hybrid DFT (HSE06) run on 2H-CuInO2 (P63/mmc), (10-10) surface, ending in CuO2 over 2 In, from the bulk band edges finished: electron affinity = 4.20 eV
r2SCAN+rVV10 run on triclinic Br₁₀CoEr₆(0 0 1) surface (P1̄), outermost layer Br, subsurface Br and Br, from the bulk band edges (remark: 4f levels left out) finished: electron affinity = 3.84 eV
DFT (r2SCAN) run on monoclinic LaAgW₂O₈ (silver lanthanum tungstate) (C2/m), (0 1 0) surface plane, outermost layer La, subsurface 2 O and W, from the bulk band edges finished: electron affinity = 1.68 eV
hybrid DFT (HSE06) run on cubic AlAs₄In₃(2 1 0) surface (P4̄3m), outermost layer As, subsurface 2 In, from the bulk band edges finished: electron affinity = 3.85 eV
DFT (r2SCAN) run on Ge3Si (P-4m2), (100) surface, ending in GeSi over 2 Ge, from the bulk band edges finished: electron affinity = 4.38 eV
hybrid DFT (HSE06) run on orthorhombic K₂PO₃F (potassium monofluorophosphate) (Pnma), (1 0 1) surface plane, outermost layer F, subsurface F, from the bulk band edges finished: electron affinity = 0.72 eV
DFT (r2SCAN) run on tetragonal AgBaFSe(1 0 2) surface (P4/nmm), outermost layer AgF, subsurface Se, from the bulk band edges finished: electron affinity = 2.48 eV
DFT (r2SCAN) run on low-temperature Ag₇PS₆ argyrodite(1 1 1) surface, outermost layer S (out of Ag₃S), subsurface 3 Ag and Ag, from the bulk band edges finished: electron affinity = 4.21 eV